DFT results

We ran r2SCAN meta-GGA on Zn10YSr (Pmmm) (remark: metallic, and in good metals electrons carry most of the heat) and found that its bulk modulus divided by modulus of rigidity is 1.63, its longitudinal wave speed cL is 4.60 km s⁻¹, its transverse sound velocity is 2.67 km s⁻¹, its mean acoustic wave velocity is 2.96 km s⁻¹, its Debye characteristic temperature is 341 K and its theoretical minimum κL is 0.83 W/m-K.

We ran r2SCAN+rVV10 on Bi4InMg5 (C2/m) and found that its occupied Bi 6p band centre relative to EF is -2.57 eV.

When Sc3I7Br (P3m1) is calculated with r2SCAN+rVV10, the Sc-site Vzz is 1.55 ×10²¹ V/m², the electric field gradient asymmetry η at the scandium nucleus is 0.17, the Sc quadrupolar coupling constant CQ (absolute value) is 8.24 MHz, the highest zero-field quadrupole resonance frequency of the Sc nuclei is 1.76 MHz, the Br-site Vzz is -3.19 ×10²¹ V/m² and the electric field gradient asymmetry η at the bromine nucleus is 0.00.

When BaCu2Au3 (P6/mmm) is calculated with r2SCAN meta-GGA, the average imaginary part of the interband relative permittivity (800–2500 nm) is 35.

When ZrTi2Ni4As4 (Pm) is calculated with r2SCAN meta-GGA, the G is 73.2 GPa, the Young's modulus E is 189 GPa, the Poisson's ratio (μ) is 0.29, the theoretical density is 7.25 g/cm^3, the bulk modulus of elasticity is 147 GPa and the universal anisotropic index is 0.08.

We ran r2SCAN shifted to the HSE06 gap on Cs4NaNp3O12 (Immm) and found that its long-wavelength refractive index is 1.96, its electronic dielectric constant is 3.85, its refractive index n (λ = 589 nm) is 2.01, its optical anisotropy Δn in the long-wavelength limit is 0.028, its Δn at 589 nm is 0.035 and its Vd is 27.

We ran r2SCAN meta-GGA on AgPt4Sr2As3 (P-4m2) and found that its volume per atom is 20 A^3/atom.

When GaCu2IrSc4 (R-3m) is calculated with r2SCAN meta-GGA, the ρλ figure of merit along the worst transport axis is 15.8 ×10⁻¹⁶ Ω m².